formula	case	functional	remark	result
regular O atom (as a self-trapping site) near the interface of amorphous HfO2 on amorphous In3GaZn2O8	a-HfO2 side, 5.3 Å from interface 2, site with 2 Hf nearest neighbors	HISS	one site in one model; the carrier is trapped on other atoms nearby; the same calculation in HSE06 missed its lab check	(+1/0) charge transition level above the VBM of amorphous In3GaZn2O8 1.15 eV
N-decorated O vacancy near the interface of amorphous Al2O3 on amorphous In3GaZn2O8	2.6 Å from interface 1 on the amorphous In3GaZn2O8 side	HSE06	one site in one model; a metastable level; the glass itself may hold the carrier; includes a wider rearrangement of the stack; this method missed its lab check	(+2/+1) charge transition level above the VBM of amorphous In3GaZn2O8 2.10 eV; (0/-1) charge transition level above the VBM of amorphous In3GaZn2O8 1.49 eV